First-principles data

bare (110) face of RuAl, surface Ru atom (bonded to H, 6 Al and 4 Ru; level with the adsorbate-free surface's top heavy atom; one of 2 alike) beside reacted HBr (split into Br (on Al and Ru) and H (on Ru)), 1.00 nm⁻² coverage by r2SCAN ΔSCF on r2SCAN+rVV10 geometries (remark: its lab check passed, but had no case like this; other products may be lower) -> core-level Ru 3d5/2 binding-energy shift (relative to the substrate's own line) -0.05 eV, initial-state part of the Ru 3d5/2 shift (relative to the substrate's own line) 0.06 eV, final-state (screening) part of the Ru 3d5/2 shift (relative to the substrate's own line) -0.11 eV